Simulation summary

SevenNet-l3i5 (machine-learned potential) predicts that fcc Cu has a shear modulus (Hill average) of 40.26 GPa, a Young's modulus (Hill average) of 111.2 GPa, an elastic constant C11 of 182.6 GPa, an elastic constant C12 of 141.8 GPa, an elastic constant C44 of 63.27 GPa and a Poisson's ratio (Hill average) of 0.381. In experiments on it, the shear modulus is 45.5 GPa (polycrystal, 293 K), the Young's modulus is 125 GPa (annealed), the C11 is 168 GPa (single crystal, 300 K), the C12 is 121.4 GPa (A1, single crystal, 298 K, adiabatic), the C44 is 75.4 GPa (fcc) and the Poisson's ratio is 0.34 (fcc, 293 K).